- hexagonal Na₃VGe₂O₇ (space group P6₃/mmc, No. 194): PBE+U largest atomic spin magnetic moment 1.870 μ_B
- orthorhombic Mg₂Sn₂STe₃ (space group Pmmm, No. 47): PET-MAD-S 1.6 (machine-learned potential) volume 27.5 Å^3/atom